DFT (PBEsol) predicts that the (001) surface of intermetallic Ta$_2$Cr (#139) (d$_{slab}$ = 9.7 Å) has a surface energy per unit area of 2.8 J/m².